First-principles data

Crystal & Space group & System & Method & Remark & Result & measured \\
\hline
CuAu-type copper indium sulfide & - & ruthenium on the indium site, 1/8 substitution & HSEsol & - & calculated largest eigenvalue gap in the neighborhood of the Fermi level 0.715 eV; calculated energy of the lowest unoccupied state relative to the highest occupied state 0.715 eV; total spin moment per cell 1 Bohr magnetons; max. atomic spin moment m$_{s}$ 0.599 Bohr magnetons & undoped CuInS2 (chalcopyrite, I-42d): band gap 1.53 eV \\
LaYFe$_{2}$CSi$_{2}$ & #8 & - & DFT-HSE06 & - & ΔE$_{f}$ -0.28 eV per atom & - \\
Pd$_{6}$CuZn$_{2}$ & #69 & - & DFT-PBEsol & - & DOS within ~0.4 eV of E$_{F}$ 0.645 states/eV per atom & - \\
CuAuIn$_{4}$ & #97 & - & PET-MAD-S 1.6 (machine-learned potential) & - & atomic volume 20.9 Å^3/atom & - \\
Zn$_{2}$GeSiN$_{4}$ & #121 & - & DFT-HSE06 & - & calculated largest eigenvalue gap in the neighborhood of the Fermi level 3.274 eV; calculated energy of the lowest unoccupied state relative to the highest occupied state 3.274 eV & - \\
Zr$_{2}$S$_{3}$Se & #31 & ultrathin sheet, N = 2 layers & DFT (LDA) & doubtful & CBM depth below vacuum 5.59 eV & - \\
SnHg$_{3}$S$_{4}$ & #121 & - & DFT-HSE06 & - & lattice parameter a 6.072 Å; length of lattice vector c 12.10 Å; calculated density 6.319 g/cm^3; mean distance to the closest neighbouring atom 2.602 Å; mean bond length at the Hg site for 4-fold coordination 2.581 Å & - \\
Ca2Cu3Al & P63/mmc & - & r2SCAN+D4 & - & atomic volume 17.8 Å^3/atom & - \\
Cu5Ge & C2/m & (100) surface, 11.4 Å film & SevenNet-0 (machine-learned potential) & - & surface formation energy 1.35 J m⁻² & - \\
Y$_{8}$Zn$_{2}$In & #12 & (110)-oriented surface, 14.4 Å slab & DFT-HSE06 & - & DOS within ~0.2 eV of E$_{F}$ 0.785 states/eV per atom & - \\
Y2Pt6P & R-3m & (10-11) surface, 14.0 Å film & DFT-PBEsol & - & vacuum work function 4.23 eV & - \\
Sc$_{4}$FeGa & #15 & - & DFT-r2SCAN & - & ΔE$_{f}$ -0.22 eV per atom & - \\
HfSn$_{2}$SiO$_{8}$ & #71 & - & DFT-HSE06 & - & ΔE$_{f}$ -2.32 eV per atom & - \\
Ti$_{2}$WB$_{2}$ & - & (100)-cut slab, ~9 Å thick, indexed on the ordered crystal's axes, outermost Ti replaced by Sc & DFT-PBEsol & - & vacuum work function 3.42 eV & - \\
IrNi & #141 & (100)-oriented surface, 5.4 Å slab & DFT-PBEsol & - & DOS within ~0.2 eV of E$_{F}$ 1.676 states/eV per atom & - \\
La$_{3}$Pd$_{2}$Sn$_{4}$ & #12 & strontium on the lanthanum site (8-fold site), 1/12 substitution & DFT-r2SCAN & - & DOS within ~0.4 eV of E$_{F}$ 0.518 states/eV per atom & - \\